tetragonal NbAs (001)/tetragonal CuAl2 (110) interface | r2SCAN+rVV10 (remark: the work of separation and contact potential missed their lab checks) | work of separation: 1.77 J m⁻² | contact potential difference Φ(NbAs) − Φ(CuAl2): -0.03 eV